Computed values

## monoclinic CoMgTe$_3$ (P2$_1$)
r2SCAN+rVV10 results
cell volume per atom: 25.7 Å³ per atom